Calculated properties

* LaYO3 (lanthanum yttrium oxide) (Cm): DFT-HSE06 net moment 0.00 μB per atom
* InSb2Se3S3 (P-31m): r²SCAN+rVV10 net moment 0.00 μB per atom
* Mn4NiSn4 (P4/mcc): DFT-r2SCAN net moment 0.00 μB per atom
* Pt14PTe13 (R3): DFT-r2SCAN net moment 0.00 μB per atom
* TaWCuAl3 (P63mc): DFT-r2SCAN net moment 0.00 μB per atom
* Ti3Ir2SnO (Fd-3m): DFT-r2SCAN net moment 0.00 μB per atom
* MoMn7As4 (P4mm): DFT-r2SCAN net moment 0.00 μB per atom
* X1-holmium monosilicate: DFT-r2SCAN (remark: 4f moments left out) net moment 0.00 μB per atom
* Sr2PtO3 (Imm2): r²SCAN+rVV10 net moment 0.00 μB per atom
* Mg6TiO8 (P4332): DFT-HSE06 net moment 0.00 μB per atom
* Li28Zr17N32 (Cm): DFT-r2SCAN net moment 0.00 μB per atom
* Li3TaSe4 (I-43m): HSEsol net moment 0.00 μB per atom
* Be2WMoN4 (Pmn21): DFT-r2SCAN net moment 0.00 μB per atom
* TiCoPo (F-43m): DFT-r2SCAN net moment 0.00 μB per atom
* HgSn10As30 (R-3m): r²SCAN+rVV10 net moment 0.00 μB per atom
* Cs2YBiS4 (P2/c): r²SCAN+rVV10 net moment 0.00 μB per atom